Computed values

PBE+D3(BJ) run on AuSO₃ [P2₁/m] (remark: doubtful: the gap is so narrow that the bands may be inverted) finished: hole mass (harmonic mean over directions) = 1.732 m_e
DFT (PBE) run on h-WO₃ [P6/mmm] finished: shear modulus (Hill average) = 112.5 GPa, Young's modulus (Hill average) = 278.5 GPa, energy relative to the P-421m structure = 29.95 meV/atom, Poisson's ratio (Hill average) = 0.237, longitudinal speed of sound in a polycrystal = 7.229 km/s
PET-OMat-S (machine-learned potential) run on HgZn₂SeTe₂ [P3m1], biaxially strained by -1.2% in the (0001) plane finished: energy relative to the unstrained cell = 1.917 meV/atom, mean in-plane stress, positive in tension = -0.895 GPa
DFT (PBEsol) run on ScAlO3 [R3c] finished: elastic Debye temperature = 779.8 K
DFT (PBE) run on Bi₃Sb [Cm], uniaxial strain ∥ [100]: +2.25% (remark: doubtful) finished: density of states within about 0.2 eV of the Fermi level = 0.097 states/eV per atom
DFT-LDA run on BiO₂ [Fm-3m] finished: density of states within about 0.4 eV of the Fermi level = 0.568 states/eV per atom
DFT (PBEsol) run on ordered BaHf₀.₂₅Zr₀.₂₅Ti₀.₅O₃ [I4/mmm], biaxially strained by -0.5% in the (001) plane finished: strain normal to the (001) plane = 0.304 %
RPBE run on PdCuIn [P3m1], on the lattice of AuCuIn finished: density of states within about 0.2 eV of the Fermi level = 0.378 states/eV per atom, mean Fermi velocity = 8.663 10⁵ m/s
DFT-LDA run on TiMoSe₄ [P-6m2], uniaxial strain ∥ [0001]: -1% finished: volume = 20 Å³/atom
DFT (PBE) run on LiAgCl₂ [P4/mmm] finished: formation energy = -0.9 eV/atom
r2SCAN meta-GGA run on TaVC [P-3m1], with the lattice vectors of TaNbC finished: density of states within about 0.2 eV of the Fermi level = 0.401 states/eV per atom
DFT-LDA run on ordered YAl₀.₅Ga₀.₅O₃ [R3] finished: electron effective mass = 0.58 m_e